First-principles data

Ba2ScSnO6 (No. 225), neutral H_i defect, supercell size: 30 atoms, reference: pure elements by GGA-PBEsol => ΔEf -1.80 eV
Mn2SnF6 (No. 162), neutral Va_F defect, supercell size: 27 atoms, reference: pure elements by HSE06 hybrid DFT => ΔEf 5.24 eV
SrPdAg4 (No. 187), neutral O_i defect, supercell size: 36 atoms, reference: pure elements by r2SCAN meta-GGA => ΔEf -2.31 eV
La2Ni4AgP3 (No. 115), neutral Ag_Ni defect (site 3 of 3), supercell size: 30 atoms, reference: pure elements by HSE06 hybrid DFT (remark: doubtful: it includes the strain energy of another functional's geometry) => ΔEf 1.39 eV
V4ZnC2S (P-6m2), neutral C-on-S antisite, 32-atom cell, from the pure elements by r2SCAN+rVV10 => ΔEf 1.38 eV
In5AlN5As (P3m1), neutral In vacancy (site 4 of 5), 36-atom cell, from the pure elements by DFT-LDA (remark: doubtful: it includes the strain energy of another functional's geometry) => ΔEf -0.42 eV
AuCu6Sn5 (P-6m2), neutral Cu vacancy (site 3 of 3), 36-atom cell, from the pure elements by HSE06 hybrid DFT (remark: doubtful: it includes the strain energy of another functional's geometry) => ΔEf 0.14 eV
ordered ZnS0.4Se0.2Te0.4 (No. 160), neutral Va_Te defect (site 2 of 2), supercell size: 40 atoms, reference: pure elements by HSE06 hybrid DFT (remark: doubtful: it includes the strain energy of another functional's geometry) => ΔEf 2.92 eV
Y2PdAu3Ga4 (P-4m2), neutral Au vacancy (5-fold site), 30-atom cell, from the pure elements by r2SCAN meta-GGA => ΔEf 1.40 eV
Sc2Ir3Sn2 (No. 160), neutral Sc_Sn defect (7-fold site), supercell size: 28 atoms, reference: pure elements by r2SCAN meta-GGA => ΔEf -0.73 eV
Fe4Pt3Ni5 (No. 6), neutral Va_Ni defect (site 3 of 3), supercell size: 24 atoms, reference: pure elements by HSE06 hybrid DFT (remark: doubtful: it includes the strain energy of another functional's geometry) => ΔEf 1.53 eV
Mn2AgSnSe4 (No. 121), neutral Va_Mn defect, supercell size: 32 atoms, reference: pure elements by r2SCAN meta-GGA (remark: doubtful: it includes the strain energy of another functional's geometry) => ΔEf 0.37 eV
Ta3MoS7Se (R3m), neutral Mo interstitial, 36-atom cell, from the pure elements by MACE-MPA-0 (machine-learned potential) (remark: doubtful: it includes the strain energy of another functional's geometry) => ΔEf 0.70 eV
SrBiVO5 (No. 2), neutral Va_O defect (site 4 of 5), supercell size: 32 atoms, reference: pure elements by vdW-DF2 (remark: doubtful: it includes the strain energy of another functional's geometry) => ΔEf 4.76 eV
ScMn6GaGe5 (No. 187), neutral Mn_Ge defect (site 3 of 4), supercell size: 39 atoms, reference: pure elements by HSE06 hybrid DFT (remark: doubtful: it includes the strain energy of another functional's geometry) => ΔEf 0.93 eV
W2Mo2P5As3 (Cm), neutral P vacancy (next to 2 Mo, 1 P and 2 W), 36-atom cell, from the pure elements by PET-OMat-S (machine-learned potential) => ΔEf 3.02 eV
Ca4Ag3Bi8 (No. 115), neutral Va_Ca defect (11-fold site), supercell size: 30 atoms, reference: pure elements by GGA-PBEsol => ΔEf 2.39 eV
TaMo15 (No. 221), neutral H_i defect, Ta-rich environment, 32 atoms per supercell by GGA-PBEsol => ΔEf 0.46 eV
ordered Sn0.5Ge0.5S0.5Se1.5 (No. 12), neutral Va_Se defect (site 3 of 3), supercell size: 24 atoms, reference: pure elements by vdW-DF3-opt1 (remark: doubtful: it includes the strain energy of another functional's geometry) => ΔEf 0.51 eV
MgSO4 (No. 31), neutral Va_O defect (site 2 of 3), supercell size: 24 atoms, reference: pure elements by r2SCAN+D3(BJ)-ATM => ΔEf 2.99 eV
MgRh4NiIn2 (No. 123), neutral Va_Ni defect, supercell size: 32 atoms, reference: pure elements by PET-OMat-S (machine-learned potential) => ΔEf 1.20 eV
Mn2PdAu3 (No. 65), neutral Va_Mn defect, supercell size: 36 atoms, reference: pure elements by r2SCAN meta-GGA => ΔEf 1.23 eV
Zr3Ru4Ga (No. 166), neutral Ru_Zr defect (8-fold site), supercell size: 32 atoms, reference: pure elements by r2SCAN meta-GGA => ΔEf 3.17 eV
YIrZn (No. 63), neutral Va_Ir defect, supercell size: 36 atoms, reference: pure elements by GGA-PBEsol => ΔEf 1.57 eV
Ru5Al6 (No. 12), neutral Va_Al defect (6-fold site), Al-rich environment, 33 atoms per supercell by r2SCAN meta-GGA => ΔEf 4.11 eV
MgSnIn4Se8 (No. 160), neutral Va_Se defect (next to 3 In and 1 Sn), supercell size: 28 atoms, reference: pure elements by SevenNet-0 (machine-learned potential) => ΔEf 0.88 eV
RbYTl2Cl6 (No. 146), neutral Cu_i defect, supercell size: 30 atoms, reference: pure elements by MS1 (remark: doubtful: it includes the strain energy of another functional's geometry) => ΔEf 2.80 eV
LaPt2Zn2 (P4/mmm), neutral Zn interstitial, 30-atom cell, from the pure elements by r2SCAN+SOC (remark: doubtful: it includes the strain energy of another functional's geometry) => ΔEf 1.10 eV
Ba4ScNb3O12 (No. 229), neutral B_i defect, supercell size: 40 atoms, reference: pure elements by MACE-MPA-0 (machine-learned potential) => ΔEf 4.49 eV
ordered PtS0.25Se1.25Te0.5 (No. 1), neutral Se_Pt defect (site 4 of 4), supercell size: 24 atoms, reference: pure elements by HSE06 hybrid DFT (remark: doubtful: it includes the strain energy of another functional's geometry) => ΔEf 2.55 eV
TiSn3S6Se2 (No. 166), neutral Se_Sn defect, supercell size: 24 atoms, reference: pure elements by PET-OMat-S+D3(BJ) (machine-learned potential) => ΔEf 1.80 eV
ordered Hf0.2Zr0.8C (No. 12), neutral Va_C defect (site 1 of 3), supercell size: 30 atoms, reference: pure elements by r2SCAN meta-GGA => ΔEf 1.10 eV